Calculated properties

NaHgF₃ (R3c, #161), (112̄0)-oriented surface, 8.8 Å thick film
functional: HSE06 hybrid DFT
mean distance to the nearest neighbour: 2.176 Å
distance between the film's outermost nuclei: 7.670 Å
shortest distance between two atoms: 2.048 Å

SnTe₃ (P4/nmm, #129), (100)-oriented surface, 6.6 Å thick film
functional: r2SCAN meta-GGA
mean distance to the nearest neighbour: 2.954 Å
distance between the film's outermost nuclei: 4.412 Å
shortest distance between two atoms: 2.915 Å